compound & symmetry & theory & result \\
\hline
Sn$_3$BiSe$_6$ & P2$_1$/m & r²SCAN+rVV10 & mean Bader charge on bismuth atoms 1.12 e; mean Bader charge on tin atoms 1.12 e; mean Bader charge on selenium atoms -0.75 e \\
GaAu$_4$Cu$_4$ & I4/mmm & r²SCAN & mean Bader charge on copper atoms 0.22 e; mean Bader charge on gold atoms -0.41 e; mean Bader charge on gallium atoms 0.76 e \\